[r2SCAN shifted to the HSE06 gap] AgBa2SbO6 [I4/m]: refractive index at long wavelengths = 2.53, electronic permittivity = 6.41, refractive index at 589 nm = 3.62, birefringence at long wavelengths = 0.508, birefringence at 589 nm = 0.544, onset of direct absorption at 1 per μm = 2.04 eV
[r2SCAN+rVV10 shifted to the HSE06 gap] Er2LaTl3Te6 [C2/m]: refractive index at long wavelengths = 2.97, electronic permittivity = 8.82, refractive index at 589 nm = 3.44, birefringence at long wavelengths = 0.056, birefringence at 589 nm = 0.054, onset of direct absorption at 1 per μm = 2.35 eV
[r2SCAN shifted to the HSE06 gap+SOC] Mg3PbCs4F12 [R-3m]: refractive index at long wavelengths = 1.54, electronic permittivity = 2.37, refractive index at 589 nm = 1.55, birefringence at long wavelengths = 0.002, birefringence at 589 nm = 0.002, Abbe number = 59
[r2SCAN+rVV10 shifted to the HSE06 gap] NpAc2Rb2S6 [C2/m]: refractive index at long wavelengths = 2.03, electronic permittivity = 4.11, refractive index at 589 nm = 2.10, birefringence at long wavelengths = 0.137, birefringence at 589 nm = 0.165, Abbe number = 17
[r2SCAN+rVV10 shifted to the HSE06 gap] VSe2Br2 [P-1]: refractive index at long wavelengths = 2.60, electronic permittivity = 6.76, refractive index at 589 nm = 2.94, birefringence at long wavelengths = 0.257, birefringence at 589 nm = 0.405, onset of direct absorption at 1 per μm = 2.22 eV
[r2SCAN shifted to the HSE06 gap] IrBaKH6 [F-43m]: refractive index at long wavelengths = 1.87, electronic permittivity = 3.49, refractive index at 589 nm = 1.91, Abbe number = 30, onset of direct absorption at 1 per μm = 4.69 eV, theoretical onset above band gap = 0.32 eV
[r2SCAN+U shifted to the HSE06 gap] MgCrV(PO4)2F2 [P1]: refractive index at long wavelengths = 1.70, electronic permittivity = 2.88, refractive index at 589 nm = 1.72, birefringence at long wavelengths = 0.083, birefringence at 589 nm = 0.093, Abbe number = 39
[r2SCAN+U shifted to the HSE06 gap] Cr2AlInO6 [R3]: refractive index at long wavelengths = 2.05, electronic permittivity = 4.19, refractive index at 589 nm = 2.09, birefringence at long wavelengths = 0.006, birefringence at 589 nm = 0.004, Abbe number = 31